Simulation summary

formula, symmetry, method, theoretical minimum direct band gap [eV], experiment
In2SeTe, "R3m, rhombohedral", r2SCAN+rVV10, 0.398, -
2H-tungsten diselenide, -, HSE06@PBE, 2.016, "smallest direct gap 1.78 eV (2H, single crystal, 117 K, A exciton series limit, n = 2 to 5, thickness above 200 nm, exciton absorption series)"